Computed values

[r2SCAN+rVV10] (Gd, Ta) co-doped anatase TiO2 (1 Gd_Ti + 1 Ta_Ti in 8 f.u.), most stable configuration found, fully relaxed cell, P1 symmetry, ideal anatase axes with a ≤ b (remark: this method missed its lab check; the cell is polar, so this may be a frozen ferroelectric's response): a-axis soft-mode frequency = 138 cm⁻¹, b-axis soft-mode frequency = 130 cm⁻¹, soft-mode frequency along the c axis = 268 cm⁻¹, Δε_soft/ε_ion along a = 0.21, ratio of the soft-mode dielectric strength to the ionic permittivity along b = 0.16, fractional soft-mode contribution to ε_ion along c = 0.11
[r2SCAN] VSi2 (vanadium disilicide) (P6_222), neutral Si vacancy (Vac_Si), with pure silicon as the reservoir for the removed atom (remark: not checked against measurements): formation energy E_f = 2.22 eV
[r2SCAN on PBEsol geometries] TiSi2 (titanium disilicide) (Fddd), randomly placed P atoms on Si sites, Si-site fraction 9%, overall site fraction 6.2/100: approximate percentage of the projected density of states at EF on Ti atoms = 82 %, approximate percentage of the projected density of states at EF on Si atoms = 16 %, approximate percentage of the projected density of states at EF on P atoms = 2 %
[r2SCAN+rVV10] tetragonal (P42/nmc) ZrO2 co-doped with Al on 6.25% and Ce on 3.12% of the cation sites, with compensating vacancies on 1.56% of the O sites, cell and ions relaxed to zero stress, single Zr29Al2CeO63 SQS cell (remark: the tetragonal cell is distorted, and is tetragonal only on average): mean Born dynamical charge of Al = 3.10 e, mean Born dynamical charge of Zr = 5.37 e, mean Born dynamical charge of Ce = 5.35 e, mean Born dynamical charge of O = -2.66 e
[r2SCAN+rVV10] polar orthorhombic (Pca2_1) Hf0.5Zr0.5O2, Ge on 6.25% of cation sites, uncompensated O vacancies on 1.56% of O sites, cell and ions relaxed to zero stress, single Hf15Zr15Ge2O63 SQS cell (remark: not checked against measurements): mean static relative permittivity at constant strain = 24.0, orientationally averaged ε∞ = 4.91, low-frequency dielectric constant along [100], the long axis, at constant strain = 21.7, static relative permittivity εr along the b axis at constant strain = 24.9, εcc(0) at fixed strain, c being the polar axis = 25.3
[HSE06] monoclinic hafnium(IV) oxide, Mg-Cu pair (Mg_Hf–Cu_i), lowest-energy structure taken separately for each charge (remark: not checked against measurements): relaxation volume in charge state -1 with the Fermi level at the valence band maximum = 5.2 Å3, relaxation volume for q = -1, EF at the CBM = 5.1 Å3, biaxial strain coefficient of the formation energy ((001) plane, tensile strain positive) in charge state -1, Fermi energy at the valence-band maximum = -77 meV/%, formation energy strain slope, uniaxial tension ∥ [100], q = -1, EF − E_VBM = 0 = -71 meV/%
[r2SCAN-D4/SMD//B3LYP-D4 with 12 explicit outer waters] aqueous equilibrium [HfCl2(H2O)5]²⁺ + Cl⁻ ⇌ [HfCl3(H2O)5]⁺ (remark: the same calculation in ωB97M-V/SMD missed its lab check; the method's mean absolute error on like measurements is 1.9 log units): lg K for complex formation at 25 °C = -7.4
[r2SCAN] m-zirconium(IV) oxide, Rh incorporated on the Zr sublattice (Rh_Zr), in the q = -1 charge state: mean Bader charge per atom for 2 Zr atoms lying 3.4 Å from the defect center = 2.66 e, Bader charge on a single O atom at 3.4 Å from the defect centre = -1.30 e, mean Bader charge per atom for 2 Zr atoms lying 3.6 Å from the defect center = 2.66 e, Bader charge on a single O atom at 3.7 Å from the defect centre = -1.30 e, mean Bader charge per atom for 2 Zr atoms lying 3.8 Å from the defect center = 2.65 e, Bader charge on a single O atom at 5.3 Å from the defect centre = -1.30 e
[HSE06] interstitial H near the interface of Hf0.5Zr0.5O2/SiO2 on Si(001), 0.3 Å into the amorphous SiO2 from interface 4, the lower (001) face of Si against SiO2, bonded to 1 O at charge +1, bonded to 1 Si at charge -1 (remark: one site in one model; its depth differs with its charge; this method missed its lab check; includes rebonding): configuration-coordinate difference ΔQ between the +1 and -1 charge states = 10.7 amu^½ Å
[HSE06 on r2SCAN+rVV10 geometries] Pca2₁ ZrO2 with 3.12% Ca on cation sites, compensated by vacancies on 1.56% of O sites, -2% biaxially strained (111) film, disorder represented by a single Zr31CaO63 SQS, concerted polarization flip along the tetragonal pathway (remark: not checked against measurements): polarization switching barrier = 27.0 meV per formula unit
[LAK on r2SCAN geometries] InGaZnO4 (amorphous, low density, 4.75 g/cm³), In atom (bonded to 4 O at 2.06 to 2.09 Å), melt-quench model no. 8, without defects (remark: such values missed their lab check, which had only other elements; a learned potential made the glass): nuclear quadrupole interaction constant C_Q(¹¹⁵In) = 307 MHz
[HSE06 + transition-state theory with r2SCAN prefactors] O vacancy that has trapped two H in amorphous In–Ga oxide of composition In:Ga = 1:5, averaged over sites (remark: a learned potential made the glass; not checked against measurements): decimal logarithm of the per-second rate of the lowest-barrier step from two metal-bonded H to one metal-bonded H plus a hydroxyl group at 100 °C, charge 0 = -1.6, decimal logarithm of the per-second rate of the lowest-barrier step from two metal-bonded H to one metal-bonded H plus a hydroxyl group at 250 °C, charge 0 = 2.5, decimal logarithm of the per-second rate of the lowest-barrier step from two metal-bonded H to one metal-bonded H plus a hydroxyl group at 400 °C, charge 0 = 4.9